Calculated properties

Task: estimate the r2SCAN+rVV10 on rescaled r2SCAN geometries result for the V_Al–F complex in tetragonal TiAl (titanium aluminide) (#123) (relative to the defect-free crystal, F adjacent to 4 Ti, HF as F source and H2 as by-product, pure Al as reservoir for the removed Al) (remark: not checked against measurements; run without spin, though r2SCAN would give the crystal moments).
Answer: solution energy E_sol excluding zero-point energy 1.77 eV and heat of solution with the ZPE correction calculated in r2SCAN 1.71 eV

Task: estimate the r2SCAN+rVV10 on r2SCAN geometries result for an interstitial metal impurity, Mg, in hydrogenated amorphous Si with 10 at.% H (charge q = +1, EF − E_VBM = Eg/2, mean of the per-cell minimum-energy sites) (remark: not checked against measurements; a learned potential made the glass; charge or spin leaves the guest in some cells; the glass settled further in some cells).
Answer: formation energy in the Mg-rich limit (bulk Mg reference) 0.08 eV and solution energy relative to a free Mg atom -1.74 eV

Q: What does optB86b-vdW on r2SCAN geometries give for sodium on the aluminum site in tetragonal TiAl3 (titanium trialuminide) (#139) (most stable of the symmetry-inequivalent sites) (remark: not checked against measurements)?
A: The heat of solution of sodium (references: bulk Na and bulk Al) is 2.50 eV.

Task: estimate the optB86b-vdW on r2SCAN geometries result for interstitial Ti in W2N (I41/amd) (remark: not checked against measurements; the host's order may not be its lowest; a lower, disordered structure isn't counted; it pushes an atom of W off its site).
Answer: Ti defect formation energy (reference: elemental bulk Ti) 5.00 eV

Q: What does r2SCAN+rVV10 give for one N2 molecule in densified a-SiO2 (energetically preferred site in one glass model, centered 2.56 Å from the nearest atom of the unperturbed network, closest approach N–O at 2.74 Å) (remark: not checked against measurements; the glass is a bond-switching model)?
A: The solution energy E_sol (gas-phase reference, negative = bound) is -0.02 eV and the zero-point energy correction to the solution energy is 0.05 eV.

Q: What does RPBE on r2SCAN geometries give for copper at an interstitial site in cubic HfC (hafnium carbide) (#225) (remark: not checked against measurements)?
A: The Cu defect formation energy (reference: elemental bulk Cu) is 5.51 eV.

Q: What does r2SCAN+rVV10 give for one He atom in Al2O3 (amorphous) (energetically preferred site in one glass model, centered 2.54 Å from the nearest atom of the unperturbed network, closest approach He–O at 2.58 Å) (remark: not checked against measurements; a learned potential made the glass)?
A: The solution energy E_sol (gas-phase reference, negative = bound) is 0.11 eV and the zero-point energy correction to the solution energy is 0.05 eV.

Q: What does r2SCAN+rVV10 on rescaled r2SCAN geometries give for the V_Ti–H complex in tetragonal Ti2N (dititanium nitride) (#136) (H neighboring 3 Ti and 1 N, vacancy creation included, reference states: H2(g) for added H, elemental titanium for removed Ti) (remark: not checked against measurements)?
A: The solution energy E_sol excluding zero-point energy is 3.08 eV and the heat of solution with the ZPE correction calculated in r2SCAN is 3.12 eV.

Q: What does r²SCAN give for Rb interstitial in a-SiO2 (charge q = +1, EF − E_VBM = Eg/2, mean of the per-cell minimum-energy sites) (remark: not checked against measurements; a learned potential made the glass)?
A: The formation energy in the Rb-rich limit (bulk Rb reference) is -2.51 eV and the solution energy relative to a free Rb atom is -3.25 eV.

Task: estimate the r2SCAN on r2SCAN+rVV10 geometries result for one Ar atom in hydrogenated amorphous carbon (a-C:H, 36 at.% H, C96H54 cell) (energetically preferred site in one glass model, centered 2.8 Å from the nearest atom of the unperturbed network, closest approach Ar–H at 2.80 Å) (remark: not checked against measurements; the glass is a bond-switching model).
Answer: solution energy E_sol (gas-phase reference, negative = bound) -0.05 eV

Q: What does RPBE on r2SCAN geometries give for Na on W's site in WSi2 (I4/mmm) (remark: not checked against measurements; may not be converged with the cell's size)?
A: The heat of solution of sodium (references: bulk Na and bulk W) is 4.12 eV.

Q: What does HSE06 on r2SCAN geometries give for Mo interstitial in amorphous SiOCN with an H content of 11% (charge q = +2, EF − E_VBM = Eg/2, mean of the per-cell minimum-energy sites) (remark: not checked against measurements; the glass is a bond-switching model; the glass settled further in some cells)?
A: The solution energy relative to a free Mo atom is -0.47 eV.

Q: What does PBEsol on r2SCAN geometries give for an extra Au atom in amorphous Ta36Si14N50 (relaxed from the largest voids, mean over sites) (remark: not checked against measurements; a learned potential made the glass; the glass settled further at some sites)?
A: The formation energy in the Au-rich limit (bulk Au reference) is 0.90 eV.

Task: estimate the r2SCAN on r2SCAN+rVV10 geometries result for one Kr atom in porous OSG low-k dielectric (SiCOH) with Si:CH3 = 3:2 (represented by Si27C18O45H54) (energetically preferred site in one glass model, centered 3.05 Å from the nearest atom of the unperturbed network, closest approach Kr–H at 3.11 Å) (remark: not checked against measurements; the glass is a bond-switching model).
Answer: solution energy E_sol (gas-phase reference, negative = bound) -0.07 eV

Task: estimate the RPBE on rescaled r2SCAN geometries result for boron at an interstitial site in cubic Cu (copper) (#225) (energetically favored site, boron surrounded by 6 Cu, supplied by B2H6 decomposition giving off H2) (remark: the same calculation in r2SCAN missed its lab check on heats of solution).
Answer: solution energy E_sol excluding zero-point energy 1.76 eV and heat of solution with the ZPE correction calculated in r2SCAN 1.44 eV

Task: estimate the r2SCAN+rVV10 result for one H2O molecule in Si32C16O48H32 model of organosilicate glass (SiCOH) in which one bridge in four is CH2 (energetically preferred site in one glass model, centered 2.26 Å from the nearest atom of the unperturbed network, closest approach H–O at 1.95 Å) (remark: not checked against measurements; the glass is a bond-switching model).
Answer: solution energy E_sol (gas-phase reference, negative = bound) -0.59 eV and zero-point energy correction to the solution energy 0.10 eV

Task: estimate the r²SCAN result for Mo interstitial in a-Ta2O5 (charge q = +4, EF − E_VBM = Eg/2, mean of the per-cell minimum-energy sites) (remark: not checked against measurements; a learned potential made the glass).
Answer: formation energy in the Mo-rich limit (bulk Mo reference) -1.68 eV and solution energy relative to a free Mo atom -7.30 eV

Task: estimate the RPBE on rescaled r2SCAN geometries result for the V_Al–F complex in cubic AuAl2 (purple plague) (#225) (F adjacent to 1 Al, including the cost of creating the vacancy, HF as F source with H2 as by-product, elemental reservoir for the removed Al) (remark: not checked against measurements).
Answer: solution energy E_sol excluding zero-point energy 1.88 eV

Task: estimate the r2SCAN on r2SCAN+rVV10 geometries result for one He atom in TiO2 (amorphous) (energetically preferred site in one glass model, centered 2.35 Å from the nearest atom of the unperturbed network, closest approach He–O at 2.41 Å) (remark: not checked against measurements; a learned potential made the glass).
Answer: solution energy E_sol (gas-phase reference, negative = bound) 0.20 eV

Task: estimate the r²SCAN result for the V_Ni–O complex in trigonal Ni2Al3 (#164) (relative to the defect-free crystal, O adjacent to 4 Al, H2O as O source and H2 as by-product, pure Ni as reservoir for the removed Ni) (remark: not checked against measurements).
Answer: solution energy E_sol excluding zero-point energy 0.94 eV and solution energy E_sol including zero-point energy 0.70 eV

Q: What does DD-PBE0 on r2SCAN geometries give for tin interstitial in hydrogenated SiCN glass, 39 at.% hydrogen (charge q = +2, EF − E_VBM = Eg/2, mean of the per-cell minimum-energy sites) (remark: not checked against measurements; the glass is a bond-switching model; the glass settled further in some cells)?
A: The solution energy relative to a free Sn atom is 0.16 eV.

Q: What does PBE0-D3(BJ) on r2SCAN+rVV10 geometries give for one HF molecule in hydrogen-free silicon oxycarbide glass with 9 atomic percent carbon (simulated as Si42C10O64) (energetically preferred site in one glass model, centered 2.59 Å from the nearest atom of the unperturbed network, closest approach H–O at 1.68 Å) (remark: not checked against measurements; the glass is a bond-switching model; for the intact gas, which may also react with the glass)?
A: The solution energy E_sol (gas-phase reference, negative = bound) is -0.46 eV.

Q: What does PBEsol on rescaled RPBE geometries give for the bound vacancy–carbon pair in cubic Ni (nickel) (#225) (ferromagnetic host, carbon adjacent to 6 nickel atoms, counting the energy to form the vacancy, with diamond as the carbon source) (remark: not checked against measurements)?
A: The solution energy E_sol excluding zero-point energy is 2.06 eV.

Q: What does PBEsol on r2SCAN geometries give for aluminum on the niobium site in trigonal Nb2N (diniobium nitride) (#162) (chemical potentials bounded by the elemental phases or spontaneous vacancy formation, competing compounds not considered) (remark: not checked against measurements)?
A: The dissolution energy of Al from bulk Al (Nb-rich) is 1.31 eV and the dissolution energy of Al from bulk Al (N-rich) is -0.30 eV.